Formula; Symmetry; Case; Method; Result; expt.
lithium gallate (LiGaO2); P4/mmm, #123; -; GW (G0W0@PBE); theoretical Eg 2.7 eV; LiGaO2 (orthorhombic, Pna21): band gap 5.6 eV
wurtzite zinc selenide (10-10) surface; P6_3mc, #186; 10.3 Å film; HSEsol; theoretical direct gap Eg,dir 2.756 eV; bulk ZnSe (wurtzite, P63mc): band gap 2.8 eV
CsRbIn2Br3F3; R3m, #160; -; DFT (LDA); atomic volume 26 Å³/atom; -
chalcostibite CuSbS2; Pnma; (010) surface, 9.6 Å film; DFT (PBE); "average nearest-neighbor distance 2.311 Å; slab thickness d between the centres of the outermost atoms 7.770 Å; minimum interatomic distance 2.235 Å"; -